Simulation summary

WC predicts that CsCl-type nickel monosilicide has a density of states within about 0.2 eV of the Fermi level of 0.283 states/eV per atom.

r²SCAN gives PdNiGeSi (No. 6) (under uniaxial strain of -3% in the [100] direction) a density of states within about 0.4 eV of the Fermi level of 0.281 states/eV per atom, an energy relative to the unstrained cell of 6.361 meV/atom and a uniaxial stress, positive in tension of -4.700 GPa.